| crystal | case | theory | remark | result |
|---|---|---|---|---|
| methylated amorphous SiO2 (a model of SiOCH), with 2.8 Si-CH3 and 1.4 OH per nm² | reaction O-H* + Ru(EtCp)2 → O-Ru(EtCp)* + EtCpH (Ru(EtCp)2 = bis(ethylcyclopentadienyl)ruthenium) at a full inhibitor layer of hexamethyldisilazane (bound by SiMe3(NHSiMe3) + H* → SiC3H9* + SiC3H11N; 0.7 per nm²), 1.45 nm² cell, gas at 10 Pa | transition-state theory on rev-vdW-DF2//r2SCAN+rVV10 | not checked against measurements; one patch of a glass that a learned potential made; the slab may have a lower form; with estimated vibrations | Arrhenius activation energy of the reaction from the adsorbed state (250 °C) 2.32 eV; log10 of the rate constant of the reaction from the adsorbed state in s⁻¹ (250 °C) -9.2; log10 of the reverse rate constant in s⁻¹ (250 °C) 7.1; Arrhenius activation energy of desorption of the gaseous product (250 °C) 1.46 eV; log10 of the rate constant of desorption of the gaseous product in s⁻¹ (250 °C) 5.2; log10 of the reaction probability per collision (250 °C) -24.2 |
| Co(0001), with a full layer of H in fcc hollows | reaction aniline → NHPh* + H* (by N-H scission), 0.84 nm² cell, gas at 10 Pa | transition-state theory on optB88-vdW//r2SCAN+rVV10 | r2SCAN+rVV10 missed its lab check on sticking probabilities | Arrhenius activation energy of the reaction from the adsorbed state (250 °C) 2.00 eV; log10 of the rate constant of the reaction from the adsorbed state in s⁻¹ (250 °C) -6.8; log10 of the reverse rate constant in s⁻¹ (250 °C) 11.6; log10 of the reaction probability per collision (250 °C) -17.0 |
| bare TiN(100) surface | reaction MoO2Cl2 → MoO2Cl* + Cl* at a full inhibitor layer of bis(dimethylamino)dimethylsilane (bound by SiMe2(NMe2)2 → SiC4H12N* + C2H6N*; 1.1 per nm²), surface cell area 1.78 nm², p = 10 Pa | transition-state theory on optB88-vdW//r2SCAN+rVV10 | not checked against measurements; from a constrained structure, not a true saddle; with estimated vibrations | Arrhenius activation energy of the reaction from the adsorbed state (400 °C) 0.48 eV; log10 of the rate constant of the reaction from the adsorbed state in s⁻¹ (400 °C) 9.7; log10 of the reverse rate constant in s⁻¹ (400 °C) 9.1; log10 of the forward rate per site in s⁻¹, ignoring the reverse reaction (400 °C) 4.2 |
| amorphous HfO2 with 6.7 OH per nm² | reaction [C6H6N]* + HfI4 → I* + [C6H6N]HfI3 at a full inhibitor layer of aniline (bound by aniline + OH* → C6H6N* + H2O; 4.2 per nm²), 1.19 nm² cell, gas at 10 Pa | transition-state theory on optB88-vdW//r2SCAN+rVV10 | not checked against measurements; from a constrained structure, not a true saddle; one patch of a glass that a learned potential made; with estimated vibrations | Arrhenius activation energy of the reaction from the adsorbed state (250 °C) 1.44 eV; log10 of the rate constant of the reaction from the adsorbed state in s⁻¹ (250 °C) -1.9; log10 of the reverse rate constant in s⁻¹ (250 °C) 0.2; log10 of the reaction probability per collision (250 °C) -13.7 |
| a-TiO₂ slab with 4.1 surface OH per nm² | reaction C4H12NOSi* + H2 → C4H13NOSi + H* at a full inhibitor layer of bis(dimethylamino)dimethylsilane (bound by SiMe2(NMe2)2 + H* → SiC4H12N* + C2H7N; 2.0 per nm²), surface cell area 1.46 nm², p = 10 Pa | transition-state theory on rev-vdW-DF2//r2SCAN+rVV10 | r2SCAN+rVV10 missed its lab check on layers' densities and losses; one patch of a glass that a learned potential made | Arrhenius activation energy of the reaction from the adsorbed state (250 °C) 1.69 eV; log10 of the rate constant of the reaction from the adsorbed state in s⁻¹ (250 °C) -4.9; log10 of the reverse rate constant in s⁻¹ (250 °C) 12.1; Arrhenius activation energy of desorption of the gaseous product (250 °C) 0.70 eV; log10 of the rate constant of desorption of the gaseous product in s⁻¹ (250 °C) 11.9; log10 of the reaction probability per collision (250 °C) -19.4 |
| AlN(0001) with 0.75 ML NH₂ + 0.25 ML NH₃ on the surface Al atoms | reaction N-H* + MoO2(acac)2 → N-MoO2(acac)* + Hacac (MoO2(acac)2 = bis(acetylacetonato)dioxomolybdenum), surface cell area 1.00 nm², p = 10 Pa | transition-state theory on HSE06-D3(BJ)//r2SCAN+rVV10 | r2SCAN+rVV10 missed its lab check on sticking probabilities; a higher saddle may lie on the way; an unconfirmed saddle; an upper limit; crowded by its periodic images; from a constrained structure, not a true saddle; the polar slab has an unscreened field | Arrhenius activation energy of the reaction from the adsorbed state (250 °C) 1.62 eV; log10 of the rate constant of the reaction from the adsorbed state in s⁻¹ (250 °C) -3.9 |
| amorphous Al2O3 with 7.2 OH per nm² | reaction O-H* + MoO2Cl2 → O-MoO2Cl* + HCl at a full inhibitor layer of butyltrihydroxysilane (bound by Si(nBu)(OH)3 + OH* → SiC4H11O3* + H2O; 3.6 per nm²), less one molecule per cell,, 1.11 nm² cell, gas at 10 Pa | transition-state theory on ωB97M-V//r2SCAN+rVV10 | not checked against measurements; an unconfirmed saddle; one patch of a glass that a learned potential made; the slab has a lower form; with estimated vibrations | Arrhenius activation energy of the reaction from the adsorbed state (400 °C) 0.08 eV; log10 of the rate constant of the reaction from the adsorbed state in s⁻¹ (400 °C) 12.6; log10 of the reverse rate constant in s⁻¹ (400 °C) 11.9; log10 of the reaction probability per collision (400 °C) 0.0 |
| bare W(110) | reaction Mo(PhEt)2 → C16H19Mo* + H* (by C-H scission; Mo(PhEt)2 = bis(ethylbenzene)molybdenum) at a full inhibitor layer of bis(dimethylamino)dimethylsilane (bound by SiMe2(NMe2)2 → SiC4H12N* + C2H6N*; 1.3 per nm²), 1.48 nm² cell, gas at 10 Pa | transition-state theory on rev-vdW-DF2//r2SCAN+rVV10 | not checked against measurements; the inhibitors move aside, over an unknown barrier; with estimated vibrations | Arrhenius activation energy of the reaction from the adsorbed state (250 °C) 0.99 eV; log10 of the rate constant of the reaction from the adsorbed state in s⁻¹ (250 °C) 2.1; log10 of the reverse rate constant in s⁻¹ (250 °C) 1.2 |
| a-Si₃N₄ surface bearing 4.3 NH₂ groups and 4.3 NH groups per nm² | reaction Mo(cht)(CO)3 → Mo(cht)(CO)2* + CO (Mo(cht)(CO)3 = tricarbonyl(cycloheptatriene)molybdenum) at a full inhibitor layer of butanal (bound by butanal → C4H8O*; 0.9 per nm²), surface cell area 1.16 nm², p = 10 Pa | transition-state theory on HSE06-D3(BJ)//r2SCAN+rVV10 | not checked against measurements; an unconfirmed saddle; its edge-sharing tetrahedra may be unusually reactive; one patch of a glass that a learned potential made; the slab has a lower form; with estimated vibrations | Arrhenius activation energy of the reaction from the adsorbed state (250 °C) 1.45 eV; log10 of the rate constant of the reaction from the adsorbed state in s⁻¹ (250 °C) -1.5; log10 of the reverse rate constant in s⁻¹ (250 °C) 4.5; log10 of the reaction probability per collision (250 °C) -10.8 |
| clean (0001) facet of Ru | reaction Ta(NMe2)5 → C10H29N5Ta* + H* (by C-H scission; Ta(NMe2)5 = pentakis(dimethylamido)tantalum) at a full inhibitor layer of aniline (bound by aniline → C6H6N* + ½ H2; 1.9 per nm²), less one molecule per cell,, surface cell area 1.57 nm², p = 10 Pa | transition-state theory on r2SCAN+rVV10 | not checked against measurements; with estimated vibrations | Arrhenius activation energy of the reaction from the adsorbed state (250 °C) 0.24 eV; log10 of the prefactor of the reaction from the adsorbed state in s⁻¹ (250 °C) 9.6; log10 of the rate constant of the reaction from the adsorbed state in s⁻¹ (250 °C) 7.2; log10 of the reverse rate constant in s⁻¹ (250 °C) 3.3; log10 of the reaction probability per collision (250 °C) -0.4 |
| clean (111) facet of Pt | reaction [C6H7N]* + Ru(tmm)(CO)3 → [C6H7N]Ru(tmm)(CO)2* + CO (Ru(tmm)(CO)3 = tricarbonyl(trimethylenemethane)ruthenium) at a full inhibitor layer of aniline (bound by aniline → aniline*; 1.8 per nm²), surface cell area 1.67 nm², p = 10 Pa | transition-state theory on optB88-vdW//r2SCAN+rVV10 | not checked against measurements; a spectator ligand has slipped on or left its metal; an unconfirmed saddle; with estimated vibrations | Arrhenius activation energy of the reaction from the adsorbed state (250 °C) 0.69 eV; log10 of the rate constant of the reaction from the adsorbed state in s⁻¹ (250 °C) 6.6; log10 of the reverse rate constant in s⁻¹ (250 °C) -1.7; log10 of the forward rate per site in s⁻¹, ignoring the reverse reaction (250 °C) -0.3 |
| bare Mo(110) | reaction [C5H14NSi]* + Mo(NtBu)2(NMe2)2 → NMe2* + [C5H14NSi]Mo(NtBu)2(NMe2)* (Mo(NtBu)2(NMe2)2 = bis(tert-butylimido)bis(dimethylamido)molybdenum) at a full inhibitor layer of (dimethylamino)trimethylsilane (bound by SiMe3(NMe2) → SiC5H14N* + ½ H2; 2.0 per nm²), 1.54 nm² cell, gas at 10 Pa | transition-state theory on rev-vdW-DF2//r2SCAN+rVV10 | not checked against measurements; with estimated vibrations | Arrhenius activation energy of the reaction from the adsorbed state (250 °C) 1.39 eV; log10 of the rate constant of the reaction from the adsorbed state in s⁻¹ (250 °C) -3.9; log10 of the reverse rate constant in s⁻¹ (250 °C) 1.1; log10 of the forward rate per site in s⁻¹, ignoring the reverse reaction (250 °C) -10.2 |
| hydroxylated monoclinic ZrO₂(1̄11) with 4.5 bridging OH nm⁻² | reaction MoCl5 → MoCl4* + Cl* at a full inhibitor layer of acetic acid (bound by AcOH + OH* → C2H3O2* + H2O; 4.5 per nm²), surface cell area 1.33 nm², p = 10 Pa | transition-state theory on HSE06-D3(BJ)//r2SCAN+rVV10 | not checked against measurements; a higher saddle may lie on the way; an unconfirmed saddle; other bonds change too; with estimated vibrations | Arrhenius activation energy of the reaction from the adsorbed state (400 °C) 0.98 eV; log10 of the rate constant of the reaction from the adsorbed state in s⁻¹ (400 °C) 3.3; log10 of the forward rate per site in s⁻¹, ignoring the reverse reaction (400 °C) -3.6 |
| bare Cu(111) | reaction HCOOH → O2CH* + H* (by O-H scission), 0.88 nm² cell, gas at 10 Pa | transition-state theory on rev-vdW-DF2//r2SCAN+rVV10 | this method missed its lab check on sticking probabilities | Arrhenius activation energy of the reaction from the adsorbed state (250 °C) 0.46 eV; log10 of the rate constant of the reaction from the adsorbed state in s⁻¹ (250 °C) 8.5; log10 of the reverse rate constant in s⁻¹ (250 °C) 5.3; log10 of the reaction probability per collision (250 °C) -4.3 |
| a-InGaZnO₄ slab with 6.9 surface OH per nm² | reaction O-H* + Ru(tmm)(CO)3 → O-Ru(CO)3(tmm·H)* (Ru(tmm)(CO)3 = tricarbonyl(trimethylenemethane)ruthenium) at a full inhibitor layer of (dimethylamino)trimethylsilane (bound by SiMe3(NMe2) + H* → SiC3H9* + C2H7N; 3.4 per nm²), surface cell area 1.16 nm², p = 10 Pa | transition-state theory on HSE06-D3(BJ)//r2SCAN+rVV10 | not checked against measurements; a surface atom is drawn up, over an unknown barrier; from a constrained structure, not a true saddle; one patch of a glass that a learned potential made; the slab has a lower form; with estimated vibrations | Arrhenius activation energy of the reaction from the adsorbed state (250 °C) 3.59 eV; log10 of the rate constant of the reaction from the adsorbed state in s⁻¹ (250 °C) -21.7; log10 of the reaction probability per collision (250 °C) -35.9 |
| model native oxide of Cu: Cu₂O(100), bridging OH coverage 5.6 per nm² | reaction O-H* + HfCl4 → O-HfCl3* + HCl at a full inhibitor layer of butanethiol (bound by BuSH + OH* → C4H9S* + H2O; 5.6 per nm²), less one molecule per cell,, surface cell area 1.43 nm², p = 10 Pa | transition-state theory on optB88-vdW//r2SCAN+rVV10 | not checked against measurements; with estimated vibrations | Arrhenius activation energy of the reaction from the adsorbed state (250 °C) 1.13 eV; log10 of the rate constant of the reaction from the adsorbed state in s⁻¹ (250 °C) 1.3; log10 of the reverse rate constant in s⁻¹ (250 °C) 11.3; log10 of the reaction probability per collision (250 °C) -11.0 |